Computed values

r2SCAN+U gives tungsten bronze-type Ta5CeK2O15 an opposite-spin valence band edge below the VBM of 1.85 eV and an energy of the other spin channel's band edge above the conduction band minimum of 0.01 eV.